Simulation summary

## a-Si3N4 slab terminated by NH2 (4.3 nm⁻²) and NH (4.3 nm⁻²), reaction Ru(dmbd)(CO)3 → Ru(dmbd)(CO)2* + CO (Ru(dmbd)(CO)3 = tricarbonyl(2,3-dimethylbutadiene)ruthenium) at a full inhibitor layer of acetic acid (bound by AcOH + NH2* → C2H3O2* + NH3; 4.3 per nm²), less one molecule per cell,, 1.16 nm² cell
HSE06-D3(BJ)//r2SCAN+rVV10 results
remark: not checked against measurements; its edge-sharing tetrahedra may be unusually reactive; one patch of a glass that a learned potential made; the separated products may be too high; the slab has a lower form
overall energy change of reaction from isolated reactants to isolated products: 0.66 eV

## OH-terminated amorphous SiO2 (4.1 OH nm⁻²), reaction Mo(CO)6 → Mo(CO)5* + CO, 1.45 nm² cell
optB88-vdW//r2SCAN+rVV10 results
remark: not checked against measurements; one patch of a glass that a learned potential made; the slab has a lower form
reaction energy with the products still adsorbed, referenced to the separated reactants: -0.08 eV
overall energy change of reaction from isolated reactants to isolated products: 0.06 eV
reaction energy for desorption of the gaseous product: 0.14 eV

## the reaction SiBrCl3* → SiBrCl2* + Cl* on Si-terminated C49-TiSi2(021) (axes a < c < b)
rev-vdW-DF2 results
remark: not checked against measurements
reaction energy at infinite separation of the adsorbed species: -1.23 eV

## conversion of the ring species cyclo[CCH(O)CH2CH2CCHCH2CH2]* to cyclo[CCH(O)CH2CH2CCHCH2CH]* with release of H* onto Ru(0001)
rev-vdW-DF2 results
remark: not checked against measurements
reaction energy at infinite separation of the adsorbed species: -0.30 eV

## cleavage of adsorbed SiIN(C(CH3)(NCH3))(CH3) into surface-bound N,N'-dimethylacetamidinate and SiI on the silicon-terminated (011) face of IrSi (axes chosen so that b < a < c), Me-amd: N,N'-dimethylacetamidinate
optB88-vdW//rev-vdW-DF2 results
remark: not checked against measurements; an adsorbate has partly split
reaction energy at infinite separation of the adsorbed species: 0.43 eV

## bare GaN(10-10), reaction Hf(NMe2)4 → Hf(NMe2)3* + NMe2* (dissociative adsorption), 0.99 nm² cell
r2SCAN+rVV10 results
remark: not checked against measurements; other bonds change too
ΔE_rxn from the separated reactants to the product: -4.34 eV

## (111) surface of SrF2, ligand transfer F* + Al(CH3)3 → CH3* + AlF(CH3)2, which hands CH3 to a top Sr atom (originally bonded to 7 F), 1.29 nm² cell
RPBE//r2SCAN+rVV10 results
remark: not checked against measurements; the ligand ends on another atom
ΔE_r from isolated reactants to desorbed products: 1.16 eV

## conversion of the ring species cyclo[C(CH2CH3)CH2CH2CH2CH2CH2]* to cyclo[C(CH2CH3)CH2CH2CH2CH2CH]* with release of H* onto Mo(321)
r2SCAN+rVV10//rev-vdW-DF2 results
remark: not checked against measurements
reaction energy at infinite separation of the adsorbed species: -0.80 eV